{"formula": "VWMo", "sg": "C2/m", "xc": "DFT-r2SCAN", "electric field gradient V_zz at V [×10²¹ V/m²]": 0.32, "(V_xx − V_yy)/V_zz at the V site": 0.61, "absolute value of the nuclear quadrupole coupling constant of vanadium [MHz]": 0.396, "highest-frequency V NQR line [MHz]": 0.082, "electric field gradient V_zz at W [×10²¹ V/m²]": -3.36, "(V_xx − V_yy)/V_zz at the W site": 0.49}
{"formula": "V2FeRu", "sg": "P4/mmm", "xc": "DFT-r2SCAN", "electric field gradient V_zz at Ru [×10²¹ V/m²]": 0.54, "(V_xx − V_yy)/V_zz at the Ru site": 0.00, "absolute value of the nuclear quadrupole coupling constant of ruthenium [MHz]": 6.06, "highest-frequency Ru NQR line [MHz]": 1.82}
{"formula": "Pd4Sb", "sg": "I4/m", "xc": "DFT-r2SCAN", "electric field gradient V_zz at Pd [×10²¹ V/m²]": 4.47, "(V_xx − V_yy)/V_zz at the Pd site": 0.61, "absolute value of the nuclear quadrupole coupling constant of palladium [MHz]": 71.3, "highest-frequency Pd NQR line [MHz]": 20.1, "electric field gradient V_zz at Sb [×10²¹ V/m²]": 6.25, "(V_xx − V_yy)/V_zz at the Sb site": 0.00}
{"formula": "K4HBrCl2", "sg": "P2/m", "xc": "r²SCAN+rVV10", "electric field gradient V_zz at H [×10²¹ V/m²]": -0.008, "(V_xx − V_yy)/V_zz at the H site": 0.36, "absolute value of the nuclear quadrupole coupling constant of hydrogen [MHz]": 0.0005, "highest-frequency H NQR line [MHz]": 0.0004, "electric field gradient V_zz at Br [×10²¹ V/m²]": 1.49, "(V_xx − V_yy)/V_zz at the Br site": 0.10}